HSE06 run on indium monoxide [#139] finished: lattice thermal conductivity along the a axis at 300 K from the Boltzmann transport equation with HSE06 = 23.94 W m⁻¹ K⁻¹, lattice thermal conductivity along the b axis at 300 K from the Boltzmann transport equation with HSE06 = 23.94 W m⁻¹ K⁻¹, HSE06 κph(300 K) along the crystallographic c axis from the Peierls–Boltzmann equation = 20.25 W m⁻¹ K⁻¹, thermal-conductivity-weighted median phonon mean free path at 300 K from HSE06 BTE calculations = 117.8 nm, direction-averaged LTC in the isotopically pure limit at 300 K (phonon BTE at the HSE06 level) = 22.73 W m⁻¹ K⁻¹, four-phonon scattering rate normalized to the total rate for heat-carrying phonons at 300 K (BTE at the HSE06 level) = 6.0 %